Sc5TeSe5 [C2/m]
functional: r2SCAN
bare Drude plasma energy: 3.48 eV
unscreened plasma energy (minimum over polarisation directions): 2.88 eV
ħω of the lowest plasmon: 18.04 eV
absorptance averaged over the solar spectrum in the opaque limit: 62 %
visible light transmission (VLT) through a 10 nm film: 79 %
width of the photon-energy range with hyperbolic dispersion: 0.00 eV

HfZrCuGe4 [Cmcm]
functional: r2SCAN
bare Drude plasma energy: 3.63 eV
unscreened plasma energy (minimum over polarisation directions): 2.25 eV
ħω of the lowest plasmon: 17.95 eV
absorptance averaged over the solar spectrum in the opaque limit: 42 %
visible light transmission (VLT) through a 10 nm film: 19 %
width of the photon-energy range with hyperbolic dispersion: 0.00 eV

La2YPt2AgIn3 [Amm2]
functional: r2SCAN
bare Drude plasma energy: 3.46 eV
unscreened plasma energy (minimum over polarisation directions): 2.37 eV
ħω of the lowest plasmon: 12.02 eV
−ε′/ε″ (633 nm): 0.27
absorptance averaged over the solar spectrum in the opaque limit: 42 %
visible light transmission (VLT) through a 10 nm film: 27 %

LaAu2 [P6/mmm]
functional: r2SCAN
bare Drude plasma energy: 4.98 eV
unscreened plasma energy (minimum over polarisation directions): 4.25 eV
ħω of the lowest plasmon: 2.98 eV
spectral width of the transmission window above the plasmon: 0.00 eV
−ε′/ε″ (633 nm): 1.1
absorptance averaged over the solar spectrum in the opaque limit: 38 %

Sr2MgPt3Ga4 [P-4m2]
functional: r2SCAN
bare Drude plasma energy: 4.61 eV
unscreened plasma energy (minimum over polarisation directions): 3.23 eV
ħω of the lowest plasmon: 13.19 eV
−ε′/ε″ (633 nm): 0.79
absorptance averaged over the solar spectrum in the opaque limit: 33 %
visible light transmission (VLT) through a 10 nm film: 35 %

Sc2PtCuAl4 [Amm2]
functional: r2SCAN
bare Drude plasma energy: 3.30 eV
unscreened plasma energy (minimum over polarisation directions): 2.11 eV
ħω of the lowest plasmon: 15.71 eV
−ε′/ε″ (633 nm): 0.12
absorptance averaged over the solar spectrum in the opaque limit: 44 %
visible light transmission (VLT) through a 10 nm film: 23 %

Sr2Pd2Zn3 [C2/m]
functional: r2SCAN
bare Drude plasma energy: 4.32 eV
unscreened plasma energy (minimum over polarisation directions): 3.49 eV
ħω of the lowest plasmon: 7.56 eV
−ε′/ε″ (633 nm): 1.1
absorptance averaged over the solar spectrum in the opaque limit: 34 %
visible light transmission (VLT) through a 10 nm film: 47 %

Cu3Au2Ga [Cmmm]
functional: r2SCAN
bare Drude plasma energy: 7.67 eV
unscreened plasma energy (minimum over polarisation directions): 7.43 eV
−ε′/ε″ (633 nm): 2.0
absorptance averaged over the solar spectrum in the opaque limit: 22 %
visible light transmission (VLT) through a 10 nm film: 41 %
width of the photon-energy range with hyperbolic dispersion: 0.00 eV

CuAg8Ga2 [C2/m]
functional: r2SCAN
bare Drude plasma energy: 7.10 eV
unscreened plasma energy (minimum over polarisation directions): 6.82 eV
−ε′/ε″ (633 nm): 1.6
absorptance averaged over the solar spectrum in the opaque limit: 19 %
visible light transmission (VLT) through a 10 nm film: 32 %
width of the photon-energy range with hyperbolic dispersion: 0.00 eV

La6Te3SeS2 [C2/m]
functional: r²SCAN+rVV10
bare Drude plasma energy: 2.39 eV
unscreened plasma energy (minimum over polarisation directions): 1.28 eV
ħω of the lowest plasmon: 11.04 eV
−ε′/ε″ (633 nm): 0.26
absorptance averaged over the solar spectrum in the opaque limit: 51 %
visible light transmission (VLT) through a 10 nm film: 73 %

Ti3B4 [Immm]
functional: r2SCAN
bare Drude plasma energy: 4.09 eV
unscreened plasma energy (minimum over polarisation directions): 3.28 eV
ħω of the lowest plasmon: 7.86 eV
absorptance averaged over the solar spectrum in the opaque limit: 48 %
visible light transmission (VLT) through a 10 nm film: 25 %
width of the photon-energy range with hyperbolic dispersion: 0.00 eV

NbV6Sn6 [P6/mmm]
functional: r2SCAN
bare Drude plasma energy: 2.37 eV
ħω of the lowest plasmon: 16.44 eV
absorptance averaged over the solar spectrum in the opaque limit: 47 %
visible light transmission (VLT) through a 10 nm film: 24 %
mean imaginary part of the interband dielectric function from 800 to 2500 nm: 33

RhSb [P6_3/mmc]
functional: r2SCAN
bare Drude plasma energy: 6.36 eV
unscreened plasma energy (minimum over polarisation directions): 5.46 eV
ħω of the lowest plasmon: 17.50 eV
−ε′/ε″ (633 nm): 0.36
absorptance averaged over the solar spectrum in the opaque limit: 39 %
visible light transmission (VLT) through a 10 nm film: 36 %

MgGaSn2 [P4/mmm]
functional: r2SCAN
bare Drude plasma energy: 9.29 eV
unscreened plasma energy (minimum over polarisation directions): 8.46 eV
ħω of the lowest plasmon: 13.20 eV
−ε′/ε″ (633 nm): 1.8
absorptance averaged over the solar spectrum in the opaque limit: 13 %
visible light transmission (VLT) through a 10 nm film: 14 %

Ni5SnAs [P4/mmm]
functional: r2SCAN
bare Drude plasma energy: 3.78 eV
unscreened plasma energy (minimum over polarisation directions): 3.71 eV
ħω of the lowest plasmon: 16.94 eV
−ε′/ε″ (633 nm): 0.37
absorptance averaged over the solar spectrum in the opaque limit: 39 %
visible light transmission (VLT) through a 10 nm film: 29 %

TiTaB4 [P6/mmm]
functional: r2SCAN
bare Drude plasma energy: 7.10 eV
ħω of the lowest plasmon: 23.56 eV
−ε′/ε″ (633 nm): 0.36
absorptance averaged over the solar spectrum in the opaque limit: 36 %
visible light transmission (VLT) through a 10 nm film: 30 %
width of the photon-energy range with hyperbolic dispersion: 0.00 eV

BaPtAuAs2 [P4/nmm]
functional: r2SCAN
bare Drude plasma energy: 3.88 eV
unscreened plasma energy (minimum over polarisation directions): 2.69 eV
ħω of the lowest plasmon: 12.46 eV
absorptance averaged over the solar spectrum in the opaque limit: 47 %
visible light transmission (VLT) through a 10 nm film: 35 %
width of the photon-energy range with hyperbolic dispersion: 0.00 eV

K2InTe2 [Cmc21]
functional: r²SCAN+rVV10
bare Drude plasma energy: 2.73 eV
unscreened plasma energy (minimum over polarisation directions): 0.20 eV
ħω of the lowest plasmon: 10.79 eV
interband absorption onset energy: 1.60 eV
absorptance averaged over the solar spectrum in the opaque limit: 69 %
visible light transmission (VLT) through a 10 nm film: 74 %

HfMoCu [P4/nmm]
functional: r2SCAN
bare Drude plasma energy: 4.72 eV
unscreened plasma energy (minimum over polarisation directions): 3.43 eV
ħω of the lowest plasmon: 12.50 eV
absorptance averaged over the solar spectrum in the opaque limit: 44 %
visible light transmission (VLT) through a 10 nm film: 15 %
width of the photon-energy range with hyperbolic dispersion: 0.00 eV

Sc2SnSe [Pmmn]
functional: r2SCAN
bare Drude plasma energy: 2.63 eV
unscreened plasma energy (minimum over polarisation directions): 1.86 eV
ħω of the lowest plasmon: 15.97 eV
absorptance averaged over the solar spectrum in the opaque limit: 51 %
visible light transmission (VLT) through a 10 nm film: 31 %
width of the photon-energy range with hyperbolic dispersion: 0.00 eV

Mg4Ag3Zn2 [C2/m]
functional: r2SCAN
bare Drude plasma energy: 7.58 eV
unscreened plasma energy (minimum over polarisation directions): 7.40 eV
ħω of the lowest plasmon: 9.63 eV
−ε′/ε″ (633 nm): 1.1
absorptance averaged over the solar spectrum in the opaque limit: 20 %
visible light transmission (VLT) through a 10 nm film: 19 %

Sr6Ag5In [Immm]
functional: r2SCAN
bare Drude plasma energy: 3.92 eV
unscreened plasma energy (minimum over polarisation directions): 3.42 eV
ħω of the lowest plasmon: 6.99 eV
−ε′/ε″ (633 nm): 0.28
absorptance averaged over the solar spectrum in the opaque limit: 37 %
visible light transmission (VLT) through a 10 nm film: 47 %

PdBiSb [P2_1/m]
functional: r²SCAN+rVV10
bare Drude plasma energy: 5.09 eV
unscreened plasma energy (minimum over polarisation directions): 4.58 eV
ħω of the lowest plasmon: 15.53 eV
−ε′/ε″ (633 nm): 0.30
absorptance averaged over the solar spectrum in the opaque limit: 34 %
visible light transmission (VLT) through a 10 nm film: 19 %

La3Y [I4/mmm]
functional: r2SCAN
bare Drude plasma energy: 3.82 eV
unscreened plasma energy (minimum over polarisation directions): 3.76 eV
ħω of the lowest plasmon: 7.12 eV
−ε′/ε″ (633 nm): 0.58
absorptance averaged over the solar spectrum in the opaque limit: 29 %
visible light transmission (VLT) through a 10 nm film: 22 %